DFT results

When a Ga atom (bonded to 4 O; 3.22 Å from the defect) at an O vacancy (charge 0; the missing O was bonded to 2 In and 1 Zn; nearest metals In at 1.6 Å, In at 1.7 Å, Zn at 2.2 Å, Ga at 3.2 Å and Zn at 3.3 Å) in underdense amorphous InGaZnO4 of density 5.24 g/cm³ is calculated with LAK on r²SCAN geometries (remark: such values missed their lab check; a learned potential made the glass), the gallium-71 quadrupolar coupling C_Q is 26.1 MHz.